First-principles data

| Formula | Symmetry | System | Functional | Remark | Result |
|---|---|---|---|---|---|
| Hf₃NbAl₂C₂ | #156 | neutral native C interstitial, 32-atom host supercell, chemical potentials taken from the elemental phases | MS2 | doubtful: it includes the strain energy of another functional's geometry | E_form 1.23 eV |
| La₃PdZn | #12 | - | SevenNet-l3i5 (machine-learned potential) | - | E_form -0.44 eV/atom |
| PtAu5Cu6 | Immm | - | PET-OMat-S (machine-learned potential) | - | bulk elastic modulus 149 GPa |
| La₃Bi₇ | #65 | - | HSE06 | - | N(E) within ~0.2 eV of EF 0.452 states/eV per atom |